Simulation summary

thermally activated ALD of PtSi using PtF6/SiH4 cycles on PtSi(011) terminated by silicon (cell edges b < a < c), doses: 10 Pa for 2 s then 100 Pa for 10 s, with 5 s purges; a mean-field microkinetic model on r²SCAN+rVV10//rev-vdW-DF2 (worse than guessing on published processes) (remark: this model missed its lab check; some by-products' volatility is assumed; saturation is unsure, as dense layers rebuild the surface; self-limited growth; the amount may depend on the film's assumed reach); net growth per cycle (GPC) of Pt at 300 °C: 4.3 atoms/nm²; net growth per cycle (GPC) of Si at 300 °C: 4.3 atoms/nm²; net growth per cycle (GPC) of Pt at 400 °C: 9.6 atoms/nm²; net growth per cycle (GPC) of Si at 400 °C: 9.6 atoms/nm²